Computed values

Calculations on W2Co2CS (Pmn21) with PW91 (remark: doubtful: it includes the strain energy of another functional's geometry) yield an enthalpy of formation of 0.14 eV per atom.

Calculations on ordered Ga₀.₅Al₀.₅As (P3m1, trigonal) with revTPSS yield an average volume per atom of 22.9 Å3/atom.

With AM05, we obtain for O₆RuSnSr₂ (P4/mmm, tetragonal) (under 5 GPa pressure) a near-Fermi-level density of states (DOS, window half-width ≈ 0.2 eV) of 0.465 states/eV per atom and a largest local magnetic moment (spin contribution) of 0.000 μB.

With PBE+D3, we obtain for luzonite-type In₀.₇₅Ga₀.₂₅As (P-43m, cubic) ((001) plane strained biaxially by +3%) an average volume per atom of 28.1 Å3/atom.

With PBE+D3(BJ), we obtain for a sheet of ZnCl2 (+1% biaxial strain in its plane) an electron affinity χ of 3.40 eV.

With PBEsol, we obtain for TiRuIrAl (P4mm) (+3% uniaxial strain along [001]) a lattice parameter along the a axis of 3.020 Å, a c-axis length of 6.157 Å, a crystal density of 10.89 g/cm3, an average nearest-neighbor distance of 2.612 Å, a minimum first-shell coordination distance d_min of Ir of 2.645 Å and a longest Ir bond length in the first coordination shell of 3.081 Å.

Calculations on B₄N₃P (Cm, monoclinic) ((001) plane strained biaxially by +1.5%) with PBEsol yield a low-frequency dielectric constant of 9.0.

With r2SCAN, we obtain for NaSi (sodium silicide) (Fm-3m, cubic) (remark: doubtful: it includes the strain energy of another functional's geometry) a ΔE relative to C2/c of 1060 meV atom⁻¹.

Calculations on Al₃As₂P (P3m1, trigonal) (under uniaxial strain of -1% in the [11-20] direction) with PBE yield an average volume per atom of 22.5 Å3/atom.

Calculations on Mo4S3Se5 (Pm) with HSE06@PBE yield a calculated Eg (direct) of 1.604 eV.

Calculations on Ni₃Ru₂Si₈Ta₂ (R3m, rhombohedral) ((0001) plane strained biaxially by +1.5%) with PBEsol yield an average volume per atom of 14.8 Å3/atom.

Calculations on TiAl (titanium aluminide) (P-6m2, hexagonal) with r2SCAN (remark: without LO-TO splitting) yield a maximum zone-center phonon frequency (no LO-TO splitting) of 353 cm⁻¹.